Simulation summary

Calculations on Tm₃Ni₆Ge₂ (Im-3m) (compare: mixture) with BEEF-vdW against the same mixture relaxed again yield a BEEF-vdW energy relative to the mixture of competing phases of 15 meV atom⁻¹.

With BEEF-vdW against the same mixture relaxed again, we obtain for Zr₁₂C₈S₅ (R3m) (compare: mixture) a BEEF-vdW energy relative to the mixture of competing phases of 71 meV atom⁻¹.

Calculations on CsTa2WTeSe3S2 (Pmm2) (compare: mixture) with BEEF-vdW against the same mixture relaxed again yield a BEEF-vdW energy relative to the mixture of competing phases of 44 meV atom⁻¹.

Calculations on KHf₆N₈ (P2/m) (compare: mixture) with BEEF-vdW against the same mixture relaxed again yield a BEEF-vdW energy relative to the mixture of competing phases of 40 meV atom⁻¹.

With BEEF-vdW against the same mixture relaxed again, we obtain for Mg₃Ga₁₀As₁₂ (P3m1) (compare: mixture) a BEEF-vdW energy relative to the mixture of competing phases of 34 meV atom⁻¹.

With BEEF-vdW against the same mixture relaxed again, we obtain for Li₉La₂Mg₃As₇ (P-6) (compare: mixture) a BEEF-vdW energy relative to the mixture of competing phases of 41 meV atom⁻¹.

Calculations on ZrTaGa₄ (C2/m) (compare: mixture) with BEEF-vdW against the same mixture relaxed again yield a BEEF-vdW energy relative to the mixture of competing phases of 57 meV atom⁻¹.

Calculations on Mn4ScN5 (R-3m) (compare: mixture) with BEEF-vdW against the same mixture relaxed again yield a BEEF-vdW energy relative to the mixture of competing phases of 44 meV atom⁻¹.

With BEEF-vdW against the same mixture relaxed again, we obtain for Sm₁₂ScPd₁₁AgSn₁₁ (Amm2) (compare: mixture) a BEEF-vdW energy relative to the mixture of competing phases of 12 meV atom⁻¹.

With BEEF-vdW against the same mixture relaxed again, we obtain for Y₆Hf₇P₁₄ (R-3) (compare: mixture) a BEEF-vdW energy relative to the mixture of competing phases of 34 meV atom⁻¹.

With BEEF-vdW against the same mixture relaxed again, we obtain for Ca2AgZn3As4 (P-3m1) (compare: mixture) a BEEF-vdW energy relative to the mixture of competing phases of 48 meV atom⁻¹.

With BEEF-vdW against the same mixture relaxed again, we obtain for Ru₇PtB₁₆ (Imm2) (compare: mixture) a BEEF-vdW energy relative to the mixture of competing phases of 61 meV atom⁻¹.

With BEEF-vdW against the same mixture, we obtain for α-tungsten silicide (compare: mixture) a BEEF-vdW energy relative to the mixture of competing phases of -99 meV atom⁻¹.

With BEEF-vdW against the same mixture, we obtain for majindeite (Mg₂Mo₃O₈) (compare: mixture) a BEEF-vdW energy relative to the mixture of competing phases of -116 meV atom⁻¹.

Calculations on HfSiAs (P4/nmm) (compare: mixture) with BEEF-vdW against the same mixture relaxed again yield a BEEF-vdW energy relative to the mixture of competing phases of -24 meV atom⁻¹.